Simulation summary

According to r²SCAN+SOC, scandium substituting for niobium (5-fold site) in Nb5Ba2O9 [No. 123] (1-in-10 replacement) has a density of states N(E) averaged over approximately EF ± 0.4 eV of 0.210 states/eV per atom.